Relaxed structures from a DFT study of interstitial Al at the C core of the basal 30° Shockley partial in SiC (P63mc)

They can include metastable forms and reference structures, such as a clean host or a free molecule. Learned potentials proposed many of the starting structures, and made any amorphous part.

The defect in the dipole's cell (AlC448Si448, charge -1), relaxed in r2SCAN:
897
Lattice="19.1785 -20.1684 -0.681 18.2296 20.1684 0.7312 0 0 12.3107" pbc="T T T"
Si 20.819 -2.2 0.133
C 15.43 -0.327 0.076
Si 11.859 0.282 0.106
C 17.265 -17.957 0.194
Si 20.833 -17.335 0.201
C 20.899 -5.355 0.242
Si 19.105 -4.729 0.227
C 13.754 -2.86 0.25
C 19.056 -2.834 0.156
C 24.433 -2.802 0.186
Si 15.498 -2.217 0.18
Si 26.208 -2.138 0.199
C 10.163 -0.38 0.17
C 15.551 -15.433 0.287
C 20.887 -15.443 0.256
Si 19.114 -14.81 0.263
C 19.142 -12.914 0.293
C 24.503 -12.929 0.327
Si 15.585 -12.285 0.323
Si 20.927 -12.293 0.296
C 15.593 -10.402 0.321
C 20.934 -10.401 0.306
Si 17.369 -9.771 0.301
Si 22.716 -9.767 0.33
C 12.034 -7.889 0.347
C 17.363 -7.879 0.282
C 22.708 -7.865 0.322
Si 15.582 -7.257 0.293
Si 20.919 -7.246 0.286
C 15.566 -5.374 0.262
Si 13.784 -4.748 0.297
Si 24.473 -4.698 0.281
C 13.806 -12.901 0.362
C 10.258 -10.387 0.421
C 26.29 -10.406 0.396
Si 12.037 -9.768 0.37
Si 10.253 -7.276 0.402
Si 26.285 -7.214 0.399
C 10.249 -5.412 0.4
C 26.28 -5.302 0.363
Si 10.227 -2.255 0.37
Si 28.072 -9.769 0.465
C 28.067 -7.856 0.485
Si 8.483 -4.774 0.488
Si 29.893 -4.699 0.548
C 8.48 -2.905 0.539
C 31.671 -5.351 0.6
C 29.937 -2.802 0.606
Si 4.985 -2.22 0.635
C 3.205 -2.848 0.657
Si 31.75 -2.192 0.692
C 5.042 -0.328 0.72
C 31.876 -0.297 0.838
Si 3.306 0.308 0.762
Si 35.412 0.321 0.837
Si 8.63 0.257 0.918
Si 30.14 0.345 0.911
C 3.42 2.2 0.883
C 30.201 2.243 1.026
Si 7.045 2.793 0.985
Si 33.737 2.847 0.963
C 7.089 4.691 1.025
Si 5.304 5.336 0.983
C 8.836 2.153 1.093
Si 28.481 2.974 1.142
Si 32.017 5.377 1.069
Si 7.114 7.856 1.058
C 28.492 4.829 1.162
Si 10.716 5.317 1.174
Si 26.712 5.424 1.24
C 10.699 7.226 1.153
C 26.71 7.3 1.229
Si 12.481 7.859 1.225
Si 28.489 7.91 1.169
C 12.468 9.759 1.227
Si 24.928 10.404 1.22
C 24.928 12.283 1.21
C 25.002 2.253 1.316
C 12.516 4.704 1.281
C 23.187 4.753 1.323
Si 16.084 5.351 1.34
Si 21.409 5.373 1.345
C 16.057 7.249 1.294
C 21.387 7.265 1.311
Si 17.832 7.877 1.31
Si 23.157 7.899 1.283
C 17.82 9.766 1.296
C 23.151 9.777 1.262
Si 14.252 10.392 1.269
Si 19.598 10.399 1.292
C 14.253 12.292 1.286
C 19.601 12.291 1.296
Si 12.472 12.923 1.254
Si 17.827 12.915 1.308
Si 23.158 12.91 1.26
C 17.847 14.803 1.337
C 23.168 14.79 1.287
Si 16.077 15.438 1.339
Si 21.405 15.43 1.329
Si 25.076 0.353 1.438
C 14.37 2.198 1.43
C 19.716 2.216 1.431
Si 12.556 2.805 1.38
Si 17.927 2.837 1.433
Si 23.228 2.866 1.373
C 17.873 4.727 1.365
C 16.123 17.333 1.4
Si 17.913 17.962 1.414
C 23.347 -0.298 1.527
Si 19.812 0.32 1.537
C 17.987 19.858 1.491
C 18.065 -0.32 1.578
Si 14.496 0.297 1.588
C 19.924 -17.959 1.725
Si 18.162 -17.328 1.743
C 16.395 -2.843 1.726
C 21.733 -2.824 1.694
Si 18.15 -2.209 1.683
Si 23.502 -2.183 1.69
C 12.765 -0.344 1.653
C 18.213 -15.438 1.797
Si 16.445 -14.803 1.825
Si 21.79 -14.815 1.807
C 21.818 -12.916 1.835
Si 18.252 -12.289 1.836
C 18.26 -10.402 1.84
Si 20.039 -9.769 1.841
C 14.699 -7.883 1.841
C 20.031 -7.873 1.826
Si 18.247 -7.252 1.815
C 18.226 -5.364 1.777
C 23.583 -5.337 1.822
Si 16.439 -4.735 1.786
Si 21.783 -4.72 1.775
C 27.206 -2.723 1.819
Si 12.842 -2.23 1.781
C 16.471 -12.911 1.854
Si 12.924 -12.27 1.911
Si 23.607 -12.298 1.862
C 12.929 -10.394 1.901
C 23.611 -10.4 1.877
Si 14.704 -9.769 1.863
Si 25.395 -9.764 1.925
C 25.389 -7.851 1.928
Si 12.919 -7.264 1.874
Si 23.598 -7.234 1.866
C 12.909 -5.39 1.852
Si 11.132 -4.763 1.912
Si 27.19 -4.656 1.908
C 11.111 -2.893 1.893
Si 9.367 -9.766 1.968
C 9.364 -7.891 1.951
Si 7.588 -7.273 2.01
Si 28.965 -7.225 2.042
C 7.589 -5.405 2.027
C 28.974 -5.319 2.056
Si 5.829 -4.755 2.093
Si 7.618 -2.255 2.109
Si 29.05 -2.16 2.147
Si 32.578 -4.723 2.163
C 5.84 -2.868 2.151
C 32.626 -2.825 2.23
Si 2.333 -2.212 2.207
Si 34.425 -2.201 2.267
C 7.614 -0.373 2.261
C 2.392 -0.316 2.28
Si 0.649 0.317 2.311
Si 5.917 0.29 2.285
Si 27.636 0.552 2.349
C 34.512 -0.306 2.365
Si 32.757 0.33 2.403
Si 4.329 2.823 2.447
C 29.273 -0.293 2.456
C 6.095 2.179 2.474
C 32.842 2.22 2.498
C 4.388 4.716 2.503
Si 31.091 2.863 2.567
C 31.125 4.752 2.614
Si 8.008 5.306 2.589
C 8.012 7.221 2.604
C 27.622 2.37 2.706
Si 9.802 2.733 2.684
C 9.802 4.658 2.67
Si 29.371 5.422 2.693
C 29.378 7.298 2.7
Si 9.796 7.851 2.678
C 9.789 9.757 2.695
Si 25.854 2.92 2.825
C 25.83 4.792 2.797
Si 13.405 5.335 2.824
Si 24.058 5.399 2.845
C 13.382 7.238 2.779
C 24.046 7.283 2.82
Si 15.16 7.869 2.822
Si 20.497 7.885 2.848
Si 25.82 7.908 2.774
C 15.146 9.762 2.814
C 20.487 9.77 2.829
C 25.817 9.78 2.752
Si 11.571 10.394 2.757
Si 16.928 10.395 2.833
Si 22.263 10.403 2.805
C 11.569 12.301 2.779
C 16.931 12.291 2.843
C 22.265 12.288 2.803
Si 15.152 12.915 2.834
Si 20.494 12.913 2.834
C 11.639 2.168 2.9
C 22.363 2.23 2.931
C 15.201 4.717 2.882
C 20.533 4.737 2.896
Si 18.751 5.362 2.895
C 18.725 7.256 2.855
C 15.174 14.807 2.864
C 20.509 14.798 2.863
Si 18.743 15.434 2.885
C 18.781 17.327 2.942
C 26.057 -0.247 2.992
Si 22.451 0.335 3.047
C 17.05 2.208 2.982
Si 15.25 2.823 2.962
Si 20.584 2.848 2.954
C 15.405 -0.329 3.143
C 20.708 -0.312 3.092
Si 17.151 0.31 3.098
C 19.056 -2.835 3.235
Si 20.817 -2.2 3.212
Si 11.784 0.258 3.162
C 17.265 -17.956 3.273
Si 20.826 -17.332 3.281
C 20.884 -15.442 3.335
Si 19.112 -14.809 3.342
C 15.562 -5.372 3.339
C 20.898 -5.356 3.321
Si 19.105 -4.729 3.305
C 13.739 -2.857 3.321
C 24.45 -2.789 3.263
Si 15.486 -2.217 3.254
Si 26.236 -2.118 3.283
C 15.552 -15.433 3.364
C 13.807 -12.901 3.439
C 19.14 -12.913 3.371
C 24.502 -12.929 3.403
Si 15.585 -12.285 3.401
Si 20.926 -12.292 3.375
C 15.593 -10.401 3.399
C 20.933 -10.401 3.385
Si 12.037 -9.767 3.447
Si 17.369 -9.77 3.379
Si 22.715 -9.767 3.409
C 12.034 -7.888 3.424
C 17.362 -7.878 3.359
C 22.707 -7.866 3.4
Si 15.581 -7.255 3.371
Si 20.918 -7.246 3.364
C 26.283 -5.302 3.439
Si 13.778 -4.745 3.372
Si 24.479 -4.692 3.358
C 10.199 -0.474 3.363
C 10.258 -10.387 3.498
C 26.29 -10.407 3.475
Si 28.072 -9.77 3.542
Si 10.256 -7.271 3.476
Si 26.285 -7.214 3.476
C 10.254 -5.403 3.472
Si 10.228 -2.252 3.458
C 28.067 -7.856 3.563
Si 8.481 -4.787 3.555
Si 29.892 -4.701 3.631
C 8.476 -2.929 3.594
C 31.67 -5.351 3.679
C 3.193 -2.853 3.731
C 29.933 -2.804 3.697
Si 4.968 -2.23 3.707
Si 8.64 0.23 3.719
Si 31.745 -2.187 3.777
C 4.988 -0.335 3.783
Si 3.271 0.309 3.836
C 31.856 -0.293 3.935
Si 35.413 0.321 3.916
Si 30.1 0.353 4.007
C 3.41 2.201 3.963
Si 7.041 2.782 4.049
Si 33.737 2.848 4.041
C 8.82 2.118 4.135
C 30.204 2.241 4.111
C 7.085 4.684 4.099
Si 5.303 5.334 4.058
Si 32.018 5.378 4.147
Si 7.114 7.855 4.135
Si 28.475 2.93 4.229
C 28.488 4.805 4.244
Si 10.706 5.293 4.235
C 10.695 7.212 4.227
Si 28.488 7.912 4.247
Si 26.714 5.418 4.318
C 26.711 7.297 4.307
Si 12.477 7.854 4.301
C 12.466 9.755 4.305
C 23.151 9.776 4.339
Si 14.25 10.39 4.347
Si 24.928 10.402 4.298
C 24.926 12.279 4.288
Si 12.472 12.923 4.332
Si 23.156 12.906 4.337
C 25.002 2.262 4.39
Si 12.541 2.79 4.435
Si 23.229 2.867 4.448
C 12.511 4.693 4.354
C 17.873 4.727 4.442
C 23.186 4.754 4.4
Si 16.084 5.35 4.416
Si 21.409 5.374 4.422
C 16.057 7.248 4.372
C 21.387 7.265 4.388
Si 17.832 7.877 4.388
Si 23.156 7.898 4.36
C 17.82 9.765 4.373
Si 19.598 10.398 4.37
C 14.252 12.291 4.364
C 19.601 12.29 4.374
Si 17.827 12.914 4.386
C 17.847 14.802 4.416
C 23.163 14.784 4.362
Si 16.077 15.437 4.417
Si 21.4 15.426 4.406
Si 25.115 0.37 4.499
C 14.362 2.194 4.504
C 19.715 2.216 4.508
Si 17.926 2.836 4.509
C 16.123 17.332 4.478
Si 17.912 17.962 4.493
C 23.367 -0.289 4.588
Si 19.806 0.319 4.613
C 17.986 19.858 4.572
C 12.757 -0.347 4.727
C 18.058 -0.321 4.651
Si 14.483 0.294 4.663
C 19.925 -17.96 4.807
Si 18.163 -17.329 4.823
C 16.391 -2.844 4.799
C 21.737 -2.822 4.769
Si 18.147 -2.21 4.758
Si 23.507 -2.175 4.762
C 18.214 -15.439 4.876
Si 16.445 -14.804 4.904
Si 21.792 -14.818 4.885
C 16.47 -12.911 4.933
C 21.82 -12.919 4.913
Si 18.252 -12.29 4.915
Si 23.609 -12.301 4.94
C 18.26 -10.402 4.918
Si 14.704 -9.769 4.941
Si 20.039 -9.77 4.92
C 14.699 -7.883 4.919
C 20.031 -7.874 4.904
Si 18.246 -7.252 4.893
Si 23.598 -7.234 4.942
C 12.908 -5.392 4.929
C 18.225 -5.365 4.854
C 23.584 -5.338 4.896
Si 16.437 -4.736 4.862
Si 21.785 -4.718 4.852
C 27.197 -2.733 4.9
Si 12.834 -2.23 4.858
Si 12.925 -12.27 4.988
C 12.929 -10.394 4.979
C 23.612 -10.402 4.956
Si 9.367 -9.766 5.045
Si 25.395 -9.765 5.003
C 9.365 -7.891 5.026
C 25.389 -7.851 5.005
Si 12.919 -7.265 4.951
Si 11.13 -4.767 4.999
Si 27.188 -4.66 4.986
C 11.105 -2.903 4.994
Si 7.588 -7.276 5.087
Si 28.965 -7.227 5.12
C 7.587 -5.41 5.102
C 28.972 -5.323 5.135
Si 7.601 -2.308 5.131
C 7.547 -0.433 5.064
Si 5.822 -4.766 5.169
Si 32.58 -4.724 5.24
C 5.825 -2.885 5.221
Si 29.02 -2.148 5.226
C 32.632 -2.828 5.306
Si 2.334 -2.213 5.289
Si 34.428 -2.202 5.344
Si 5.88 0.274 5.32
C 2.394 -0.317 5.37
C 34.521 -0.307 5.443
Si 0.65 0.316 5.396
C 29.16 -0.262 5.517
Si 32.77 0.331 5.473
C 6.106 2.161 5.549
Si 4.334 2.816 5.527
C 32.846 2.222 5.576
Si 31.096 2.866 5.642
C 4.392 4.71 5.58
Si 9.806 2.704 5.74
C 9.798 4.635 5.742
C 31.127 4.753 5.692
Si 8.007 5.296 5.661
C 8.011 7.213 5.681
C 27.593 2.374 5.779
Si 29.372 5.425 5.763
C 29.378 7.3 5.775
Si 9.795 7.844 5.751
C 9.788 9.753 5.772
C 25.817 9.78 5.83
Si 11.57 10.391 5.834
Si 25.84 2.93 5.9
C 25.825 4.799 5.877
Si 13.403 5.328 5.894
Si 24.054 5.402 5.923
C 13.38 7.232 5.855
C 18.726 7.256 5.933
C 24.044 7.285 5.898
Si 15.159 7.866 5.899
Si 20.497 7.885 5.926
Si 25.82 7.908 5.851
C 15.145 9.76 5.891
C 20.487 9.769 5.907
Si 16.927 10.394 5.91
Si 22.264 10.402 5.884
C 11.569 12.299 5.857
C 16.931 12.29 5.921
C 22.266 12.288 5.882
Si 15.152 12.914 5.912
Si 20.494 12.913 5.913
C 15.175 14.806 5.942
C 20.509 14.797 5.943
C 25.95 -0.286 6.048
C 11.637 2.156 5.972
C 22.367 2.23 6.008
Si 15.249 2.821 6.032
Si 20.585 2.847 6.031
C 15.2 4.715 5.957
C 20.534 4.736 5.973
Si 18.752 5.361 5.972
Si 18.744 15.434 5.964
C 18.781 17.327 6.021
Si 22.462 0.335 6.115
Si 27.59 0.555 6.143
C 17.049 2.207 6.058
C 15.414 -0.331 6.213
C 20.714 -0.312 6.166
Si 11.773 0.255 6.218
Si 17.154 0.31 6.171
C 19.056 -2.834 6.31
C 24.433 -2.802 6.342
Si 15.489 -2.219 6.328
Si 20.819 -2.2 6.287
C 17.265 -17.957 6.352
Si 20.837 -17.337 6.361
C 15.551 -15.433 6.443
C 20.889 -15.446 6.414
Si 19.115 -14.811 6.42
C 19.143 -12.915 6.449
C 17.362 -7.879 6.437
Si 15.581 -7.257 6.448
Si 20.919 -7.246 6.441
C 15.563 -5.374 6.416
C 20.898 -5.356 6.398
Si 13.78 -4.749 6.447
Si 19.105 -4.729 6.382
Si 24.473 -4.699 6.436
C 13.743 -2.862 6.395
Si 26.208 -2.138 6.354
C 13.806 -12.901 6.518
C 24.506 -12.937 6.481
Si 15.585 -12.285 6.479
Si 20.929 -12.295 6.453
C 15.593 -10.402 6.476
C 20.934 -10.402 6.463
Si 12.038 -9.768 6.524
Si 17.369 -9.771 6.457
Si 22.716 -9.769 6.487
C 12.035 -7.89 6.502
C 22.707 -7.866 6.478
C 26.281 -5.302 6.518
Si 8.429 0.136 6.458
C 10.258 -10.387 6.576
C 26.29 -10.41 6.552
Si 28.072 -9.772 6.619
C 28.067 -7.858 6.641
Si 10.255 -7.277 6.553
Si 26.285 -7.215 6.555
C 10.25 -5.415 6.551
Si 8.48 -4.788 6.628
Si 10.222 -2.272 6.552
C 10.139 -0.431 6.6
Si 29.893 -4.7 6.703
C 8.471 -2.928 6.652
C 31.671 -5.351 6.756
C 3.202 -2.852 6.81
C 29.937 -2.802 6.762
Si 4.982 -2.229 6.789
Si 31.75 -2.192 6.848
C 5.033 -0.336 6.873
Si 3.304 0.303 6.921
C 31.876 -0.297 6.994
Si 35.413 0.32 6.997
C 3.426 2.196 7.045
Si 30.14 0.345 7.067
Si 7.051 2.764 7.142
Si 33.737 2.846 7.12
Si 5.309 5.325 7.136
C 8.839 2.072 7.216
C 30.201 2.243 7.182
C 7.096 4.669 7.176
Si 32.017 5.377 7.225
Si 7.115 7.85 7.211
Si 28.481 2.974 7.298
C 28.492 4.829 7.318
Si 10.711 5.289 7.3
C 10.694 7.205 7.301
Si 28.489 7.91 7.325
C 12.512 4.685 7.428
Si 26.712 5.424 7.395
C 16.057 7.247 7.449
C 26.71 7.3 7.385
Si 12.478 7.851 7.377
Si 23.157 7.899 7.439
C 12.466 9.753 7.382
C 23.151 9.776 7.418
Si 14.25 10.389 7.424
Si 19.598 10.398 7.448
Si 24.929 10.403 7.377
C 14.252 12.29 7.442
C 24.929 12.282 7.369
Si 12.472 12.922 7.409
Si 23.157 12.906 7.417
C 23.166 14.783 7.444
C 25.002 2.253 7.471
Si 12.553 2.784 7.503
Si 23.228 2.866 7.528
C 17.872 4.726 7.519
C 23.187 4.754 7.478
Si 16.084 5.349 7.492
Si 21.409 5.373 7.5
C 21.388 7.265 7.466
Si 17.832 7.876 7.465
C 17.819 9.765 7.451
C 19.602 12.29 7.453
Si 17.827 12.914 7.464
C 17.848 14.803 7.495
Si 16.078 15.437 7.496
Si 21.404 15.427 7.485
Si 25.076 0.353 7.593
C 14.368 2.189 7.578
C 19.715 2.216 7.585
Si 17.926 2.835 7.584
C 16.124 17.332 7.557
Si 17.914 17.962 7.573
C 18.062 -0.321 7.726
C 23.347 -0.298 7.682
Si 14.502 0.289 7.727
Si 19.81 0.319 7.689
C 17.989 19.857 7.656
C 21.733 -2.824 7.849
Si 18.148 -2.21 7.835
Si 23.502 -2.183 7.845
C 12.774 -0.36 7.788
C 19.93 -17.963 7.884
Si 18.167 -17.331 7.899
C 18.226 -5.365 7.932
Si 16.438 -4.736 7.939
Si 21.783 -4.72 7.931
C 16.392 -2.843 7.876
Si 12.846 -2.246 7.93
C 18.216 -15.441 7.953
Si 16.447 -14.805 7.981
Si 21.8 -14.824 7.963
C 16.472 -12.912 8.01
C 21.823 -12.923 7.991
Si 18.253 -12.291 7.992
Si 23.613 -12.306 8.018
C 18.26 -10.403 7.996
C 23.613 -10.405 8.033
Si 14.705 -9.77 8.019
Si 20.039 -9.77 7.997
C 14.701 -7.885 7.997
C 20.031 -7.874 7.982
Si 12.921 -7.268 8.029
Si 18.247 -7.252 7.97
Si 23.598 -7.234 8.021
C 12.912 -5.396 8.007
C 23.583 -5.338 7.977
C 27.206 -2.723 7.974
Si 12.924 -12.27 8.067
C 12.928 -10.394 8.057
Si 9.367 -9.765 8.124
Si 25.395 -9.766 8.08
C 9.365 -7.889 8.106
C 25.389 -7.853 8.083
Si 11.133 -4.786 8.071
Si 27.19 -4.656 8.063
C 11.115 -2.926 8.063
C 7.661 -0.418 8.081
Si 7.591 -7.268 8.167
Si 28.965 -7.226 8.197
C 7.594 -5.397 8.184
C 28.974 -5.319 8.211
Si 5.83 -4.755 8.247
Si 7.621 -2.254 8.204
Si 32.579 -4.723 8.318
C 5.845 -2.876 8.302
Si 29.049 -2.16 8.302
Al 9.44 0.305 8.348
C 32.626 -2.826 8.385
Si 2.345 -2.213 8.367
Si 34.425 -2.202 8.423
Si 6.015 0.267 8.416
C 2.416 -0.319 8.45
C 34.512 -0.306 8.523
Si 0.665 0.314 8.475
Si 27.635 0.552 8.504
C 29.272 -0.293 8.611
Si 32.757 0.33 8.559
C 6.142 2.155 8.643
Si 4.359 2.805 8.609
C 32.842 2.22 8.653
Si 31.091 2.863 8.723
C 4.403 4.701 8.659
Si 8.004 5.294 8.743
C 9.808 4.658 8.829
C 31.125 4.752 8.77
Si 29.371 5.422 8.849
C 8.013 7.21 8.759
Si 9.797 7.844 8.828
C 9.789 9.751 8.848
C 27.622 2.37 8.861
Si 9.866 2.781 8.91
C 13.38 7.232 8.931
C 29.377 7.299 8.856
Si 25.82 7.908 8.93
C 25.818 9.781 8.909
Si 11.571 10.391 8.911
C 11.569 12.299 8.934
Si 25.854 2.92 8.981
C 15.2 4.715 9.034
C 25.83 4.792 8.953
Si 13.404 5.329 8.971
Si 18.751 5.361 9.05
Si 24.058 5.399 9
C 18.725 7.256 9.01
C 24.046 7.283 8.975
Si 15.159 7.866 8.976
Si 20.497 7.885 9.003
C 15.145 9.76 8.969
C 20.488 9.77 8.985
Si 16.927 10.394 8.988
Si 22.264 10.403 8.962
C 16.93 12.29 8.999
C 22.267 12.289 8.961
Si 15.152 12.915 8.989
Si 20.495 12.914 8.992
C 15.174 14.807 9.019
C 20.512 14.799 9.022
Si 18.747 15.434 9.042
C 26.056 -0.248 9.147
C 11.672 2.14 9.055
C 17.051 2.207 9.135
C 22.363 2.23 9.086
Si 15.252 2.822 9.11
Si 20.583 2.848 9.109
C 20.533 4.736 9.051
C 18.788 17.328 9.1
C 20.707 -0.312 9.246
Si 17.159 0.31 9.248
Si 22.45 0.335 9.201
C 15.416 -0.329 9.293
C 17.266 -17.957 9.428
Si 20.841 -17.341 9.436
C 19.054 -2.834 9.388
C 24.449 -2.789 9.418
Si 15.493 -2.219 9.408
Si 20.816 -2.2 9.366
Si 26.236 -2.118 9.438
Si 11.946 0.231 9.355
C 15.552 -15.433 9.519
C 20.891 -15.448 9.49
Si 19.117 -14.813 9.497
C 19.143 -12.916 9.526
Si 20.929 -12.295 9.53
C 20.934 -10.403 9.539
Si 17.369 -9.771 9.534
C 17.363 -7.879 9.515
Si 15.582 -7.257 9.526
Si 20.919 -7.247 9.519
C 15.564 -5.373 9.495
C 20.898 -5.356 9.476
Si 13.78 -4.75 9.527
Si 19.105 -4.729 9.46
Si 24.479 -4.692 9.513
C 13.744 -2.86 9.477
C 13.807 -12.902 9.595
C 24.511 -12.943 9.56
Si 15.586 -12.286 9.556
C 15.593 -10.403 9.554
C 26.291 -10.409 9.629
Si 12.036 -9.767 9.602
Si 22.716 -9.769 9.563
C 12.033 -7.886 9.58
C 22.707 -7.867 9.555
Si 10.252 -7.271 9.634
Si 26.285 -7.215 9.631
C 10.248 -5.401 9.634
C 26.283 -5.302 9.594
Si 10.258 -2.336 9.632
C 10.257 -10.386 9.654
Si 28.072 -9.771 9.696
C 28.067 -7.858 9.717
Si 8.474 -4.761 9.716
C 10.344 -0.528 9.677
C 31.67 -5.351 9.834
Si 29.892 -4.701 9.786
C 8.47 -2.876 9.756
C 3.215 -2.847 9.89
C 29.932 -2.804 9.852
Si 5.002 -2.225 9.865
Si 31.744 -2.187 9.932
C 5.093 -0.334 9.95
Si 3.338 0.301 9.995
C 31.855 -0.293 10.09
Si 35.416 0.32 10.071
C 3.432 2.193 10.119
Si 30.099 0.353 10.162
Si 7.101 2.724 10.233
Si 33.738 2.847 10.196
Si 5.321 5.314 10.216
C 30.204 2.241 10.266
C 7.118 4.649 10.26
Si 32.018 5.377 10.302
Si 7.117 7.853 10.29
C 8.962 2.095 10.402
Si 28.475 2.93 10.385
C 28.487 4.805 10.399
Si 10.719 5.312 10.405
C 10.698 7.218 10.381
Si 28.488 7.912 10.402
C 24.93 12.285 10.446
C 25.002 2.262 10.545
C 12.516 4.693 10.508
Si 26.714 5.418 10.473
C 16.057 7.247 10.526
C 21.387 7.265 10.544
C 26.711 7.297 10.462
Si 12.481 7.856 10.455
Si 17.832 7.876 10.543
Si 23.157 7.899 10.516
C 12.467 9.756 10.46
C 17.82 9.765 10.528
C 23.152 9.777 10.495
Si 14.251 10.391 10.502
Si 19.598 10.399 10.525
Si 24.929 10.405 10.455
C 14.252 12.291 10.519
C 19.602 12.291 10.53
Si 12.472 12.922 10.487
Si 17.827 12.914 10.542
Si 23.159 12.91 10.495
C 23.171 14.789 10.523
Si 12.565 2.797 10.61
Si 23.228 2.867 10.603
C 17.872 4.727 10.597
C 23.186 4.754 10.555
Si 16.083 5.349 10.57
Si 21.409 5.374 10.577
C 17.848 14.803 10.571
Si 16.078 15.437 10.573
Si 21.409 15.43 10.563
C 16.125 17.332 10.633
Si 17.916 17.962 10.648
C 23.366 -0.289 10.743
Si 25.115 0.37 10.654
C 14.377 2.195 10.662
C 19.715 2.216 10.663
Si 17.926 2.836 10.664
C 17.992 19.857 10.728
C 18.061 -0.319 10.808
Si 14.539 0.297 10.831
Si 19.808 0.32 10.769
C 21.736 -2.821 10.924
Si 18.149 -2.209 10.914
Si 23.506 -2.175 10.917
C 12.828 -0.347 10.921
Si 9.261 0.199 10.894
C 19.929 -17.963 10.958
Si 18.165 -17.331 10.976
C 18.215 -15.441 11.03
Si 21.796 -14.82 11.039
Si 18.247 -7.252 11.048
C 18.226 -5.364 11.01
Si 16.439 -4.735 11.018
Si 21.784 -4.718 11.007
C 16.394 -2.842 10.956
Si 12.86 -2.243 11.025
Si 16.446 -14.805 11.059
C 16.471 -12.912 11.088
C 21.822 -12.92 11.068
Si 12.925 -12.27 11.143
Si 18.253 -12.29 11.069
Si 23.612 -12.303 11.093
C 12.929 -10.394 11.134
C 18.26 -10.403 11.073
C 23.613 -10.403 11.109
Si 14.705 -9.77 11.096
Si 20.039 -9.77 11.074
C 14.701 -7.885 11.074
C 20.031 -7.874 11.059
Si 12.922 -7.269 11.107
Si 23.598 -7.234 11.097
C 12.915 -5.397 11.087
C 23.584 -5.337 11.051
Si 27.188 -4.66 11.141
C 27.197 -2.733 11.055
Si 9.366 -9.765 11.201
Si 25.396 -9.765 11.157
C 9.364 -7.889 11.184
C 25.389 -7.851 11.16
Si 7.591 -7.265 11.244
Si 11.138 -4.787 11.162
C 11.129 -2.929 11.159
Si 28.965 -7.227 11.275
C 7.595 -5.392 11.264
C 28.972 -5.323 11.29
Si 5.833 -4.749 11.329
Si 32.58 -4.724 11.395
C 5.851 -2.862 11.389
Si 2.345 -2.212 11.442
Si 7.625 -2.237 11.354
Si 29.02 -2.148 11.381
C 32.631 -2.828 11.46
Si 34.428 -2.201 11.498
C 2.418 -0.317 11.516
Si 0.664 0.315 11.545
Si 5.983 0.288 11.52
C 7.676 -0.367 11.577
C 34.519 -0.307 11.595
Si 32.769 0.331 11.627
C 29.16 -0.262 11.672
C 6.123 2.173 11.715
C 32.846 2.221 11.73
Si 4.348 2.815 11.68
C 4.398 4.709 11.736
Si 31.095 2.866 11.797
C 31.127 4.753 11.846
Si 8.013 5.306 11.826
C 8.013 7.22 11.837
C 27.592 2.374 11.934
C 9.817 4.685 11.922
Si 29.372 5.425 11.918
C 29.378 7.3 11.93
Si 9.797 7.851 11.911
C 9.789 9.756 11.927
Si 9.846 2.79 11.971
C 25.824 4.799 12.032
C 13.381 7.237 12.01
Si 25.82 7.908 12.006
C 15.146 9.761 12.047
C 25.818 9.781 11.985
Si 11.572 10.393 11.99
Si 22.264 10.404 12.039
C 11.569 12.301 12.012
C 22.266 12.29 12.037
C 11.668 2.181 12.149
Si 25.84 2.93 12.055
C 15.201 4.718 12.114
C 20.534 4.736 12.129
Si 13.406 5.334 12.057
Si 18.751 5.361 12.128
Si 24.054 5.402 12.078
C 18.725 7.256 12.088
C 24.045 7.285 12.053
Si 15.16 7.868 12.054
Si 20.497 7.885 12.081
C 20.488 9.77 12.062
Si 16.928 10.395 12.065
C 16.931 12.291 12.076
Si 15.153 12.915 12.067
Si 20.495 12.915 12.068
C 15.175 14.806 12.096
C 20.512 14.8 12.097
Si 18.746 15.435 12.118
C 25.949 -0.285 12.203
C 17.053 2.209 12.215
C 22.366 2.23 12.164
Si 15.254 2.826 12.196
Si 20.585 2.847 12.187
C 18.787 17.329 12.176
C 20.714 -0.311 12.323
Si 17.166 0.312 12.336
Si 22.462 0.335 12.271
Si 27.59 0.555 12.298
